At the DFT-PBE level, ScAl3O6 (space group No. 8) shows a formation energy per atom of -3.04 eV per atom.

According to optB88-vdW, Hf4S2Se3Te3 (space group No. 156) (remark: doubtful: it includes the strain energy of another functional's geometry) has a formation energy per atom of -1.18 eV per atom.

At the r2SCAN+rVV10 level, Ti4SiGe3 (space group Cm) shows a formation energy per atom of -0.50 eV per atom.

At the DFT-PBE level, Cd4S2SeTe (space group No. 160) shows a formation energy per atom of -0.56 eV per atom.

According to DFT-PBEsol, zinc-blende SnC has a formation energy per atom of 0.76 eV per atom.

At the PBEsol+D3(BJ) level, NaSH (space group No. 160) shows a formation energy per atom of -0.79 eV per atom. In the lab, NaSH (R-3m) shows a formation enthalpy of -238.9 kJ/mol (298.15 K).

At the DFT (r2SCAN) level, In3AlO6 (space group No. 146) shows a formation energy per atom of -2.19 eV per atom.

At the SevenNet-0 (machine-learned potential) level, AgAlTe2 (space group No. 38) (remark: doubtful: it includes the strain energy of another functional's geometry) shows a formation energy per atom of -0.15 eV per atom.

According to DFT-PBEsol, GePbCSn (space group R3m) (remark: doubtful: it includes the strain energy of another functional's geometry) has a formation energy per atom of 0.84 eV per atom.

According to revTPSS, Pb2ZrTiO6 (space group No. 38) (remark: doubtful: it includes the strain energy of another functional's geometry) has a formation energy per atom of -2.42 eV per atom.

According to MACE-MPA-0 (machine-learned potential), ZnAl2P2I2 (space group No. 5) has a formation energy per atom of -0.38 eV per atom.

At the DFT-PBE level, TiCr3O6 (space group No. 146) shows a formation energy per atom of -2.21 eV per atom.

According to rVV10, Mo2N (space group No. 194) (remark: doubtful: it includes the strain energy of another functional's geometry) has a formation energy per atom of -0.31 eV per atom. Measurements on Mo2N (phase not stated) find a formation enthalpy of -19.5 kcal/mol (298 K).

According to DFT (r2SCAN), Y3Sc2InN6 (space group Cm) has a formation energy per atom of -1.70 eV per atom.

At the r2SCAN+SOC level, a 2D form of CuC2N2Se2 (remark: doubtful: it includes the strain energy of another functional's geometry) shows a formation energy per atom of 0.36 eV per atom.

At the DFT-PBE level, Y4Co3Ga16 (space group No. 123) shows a formation energy per atom of -0.51 eV per atom.

At the DFT-PBE level, Ta9Mn2Os4 (space group Cmm2) shows a formation energy per atom of -0.24 eV per atom.

According to PET-MAD-S 1.6 (machine-learned potential), a sheet of Bi3Se4 has a formation energy per atom of -0.33 eV per atom.

At the DFT-PBE level, Er4Ni13C4 (space group No. 65) shows a formation energy per atom of -0.36 eV per atom.

At the DFT-PBE level, Pr4Mn3Ge16 (space group No. 123) shows a formation energy per atom of -0.30 eV per atom.

At the DFT-PBE level, LiPbN (space group No. 131) shows a formation energy per atom of 0.23 eV per atom.

At the PET-MAD-S 1.6 (machine-learned potential) level, SrCdSi3 (space group No. 107) shows a formation energy per atom of -0.06 eV per atom.

According to DFT (r2SCAN), W3Ag (space group No. 10) has a formation energy per atom of 0.51 eV per atom.

At the DFT (r2SCAN) level, Nb2Cd3P4 (space group No. 215) shows a formation energy per atom of -0.09 eV per atom.

At the DFT-PBE level, CoNiSi4 (space group No. 12) shows a formation energy per atom of -0.45 eV per atom.

At the PBE+U level, Eu5Ag19B6 (space group No. 191) shows a formation energy per atom of 0.18 eV per atom.

At the PBE+D3(BJ) level, YNbSe2Te2 (space group P-6m2) shows a formation energy per atom of -0.78 eV per atom.

At the DFT-PBE level, Ca2N (space group No. 166) shows a formation energy per atom of -0.77 eV per atom.

At the DFT (LDA) level, Ti3W3Al2C4 (space group No. 164) (remark: doubtful: it includes the strain energy of another functional's geometry) shows a formation energy per atom of -0.55 eV per atom.

According to DFT-PBEsol, Lu2ScAlO6 (space group No. 87) has a formation energy per atom of -3.30 eV per atom.

According to SevenNet-l3i5 (machine-learned potential), Sc2InGaS6 (space group No. 146) has a formation energy per atom of -1.17 eV per atom.

According to DFT (r2SCAN), WMo3S7Se (space group No. 156) (remark: doubtful: it includes the strain energy of another functional's geometry) has a formation energy per atom of -0.92 eV per atom.